DFT results

r2SCAN run on CsNa2Ge17 (Fd-3m) finished: 450 nm reflectance = 48 %, 550 nm reflectance = 41 %, 633 nm reflectance = 32 %, 650 nm reflectance = 30 %